First-principles data

formula & space group & theory & electronic density of states near the Fermi level (within about 0.2 eV) [states/eV per atom] \\
\hline
Sn$_{5}$C$_{4}$O & Immm & r²SCAN-L & 0.143 \\